- Ge3O4 (010) (space group Pbam), film 16.7 angstroms in thickness: DFT-r2SCAN surface energy 0.4 J/m²